DFT results

According to ωB97M-V//ωB97X-D3(BJ), the gas-phase reaction GeHBr₂⁻ → GeHBr⁻ + Br (remark: not checked against measurements) has a dissociation energy D_0 of 3.69 eV.
According to ωB97M-V//ωB97X-D3(BJ), the gas-phase dissociation WO2Me2⁻ → W(O)Me2 + O⁻ (remark: not checked against measurements; a ground state's spin is unsure) has a dissociation energy D_0 of 7.38 eV.
At the ωB97M-V//ωB97X-D3(BJ) level, the gas-phase dissociation Pt(MeCp)Me2⁻ → PtMe2⁻ + MeCp (remark: not checked against measurements) shows a dissociation energy D_0 of 2.97 eV.
According to ωB97M-V//ωB97X-D3(BJ), the gas-phase dissociation YCl3(OMe2)⁺ → YCl2(OMe2)⁺ + Cl (remark: not checked against measurements) has a dissociation energy D_0 of 1.24 eV.